{"formula": "CuSrGe", "sg": "P4/nmm, #129", "case": "Au incorporated on the Cu sublattice (Au_Cu), 1 out of 8", "xc": "SevenNet-l3i5 (machine-learned potential)", "substitution energy [eV]": -0.56}
{"formula": "Pb3Sn", "sg": "I-42d, #122", "xc": "HSE06", "calculated band gap [eV]": 0.00}
{"formula": "SnAl2Zr5", "sg": "Fmmm, #69", "case": "neutral Sn-on-Zr antisite defect (Sn_Zr) (14-fold site), 32-atom simulation cell", "xc": "r2SCAN-L", "density of states within about 0.4 eV of the Fermi level [states/eV per atom]": 1.019}
{"formula": "ZnBaSe2 (1 0 1)", "sg": "P4_2/m, #84", "case": "t_film = 12.8 Å", "xc": "HSE03+SOC", "electron affinity [eV]": 3.08}